First-principles data

| compound | system | functional | remark | Ar projectile depth at deepest penetration (from the topmost host atom, positive downward) [angstrom] | minimum projectile–F separation during the impact [angstrom] | minimum projectile–Si separation during the impact [angstrom] |
|---|---|---|---|---|---|---|
| initially bare Si(100), with buckled dimers (p(2×2)), after adding 13.5 F per nm² | one impact of a neutral 15 eV Ar atom, incident along the normal, aimed at a point 0.1 Å from the highest Si atom, on a line that passes 1.30 Å from F 0.8 Å above the top and 1.50 Å from F 0.6 Å above the top, slab at 0 K | r2SCAN molecular dynamics | one trajectory, not a mean | -1.51 | 1.92 | 1.71 |